DFT results

RPBE//r²SCAN+rVV10 gives the etch step *MoO2Cl + *Cl → MoO2Cl2(g) (the Mo is an adatom, and takes Cl from the terrace) on Mo(110) with 0.9 Cl per nm² on its terrace (1.12 nm² cell) (remark: not checked against measurements) an energy of reaction with the products at infinite separation of 3.35 eV, a reaction energy with the products still adsorbed of 0.73 eV, an E_des of the gaseous product of 2.62 eV, an energy of reaction forming the adsorbed product, lowest-energy structure found of 0.49 eV and a product desorption energy from the most stable adsorption geometry found of 2.86 eV.